| formula | case | method | remark | length of the shortest titanium–nitrogen bond [Å] | longest Ti–N bond length [Å] | Ti–N bond length to the adsorbate [Å] |
|---|---|---|---|---|---|---|
| clean TiN(100) | surface Ti atom (bonded to 5 N, and to N of the adsorbate; 0.2 Å below the adsorbate-free surface's top heavy atom) beside reacted trisilylamine (rearranged), areal coverage of 0.86 per square nanometer | r²SCAN+rVV10 | other products may be lower | 2.00 | 2.30 | 2.21 |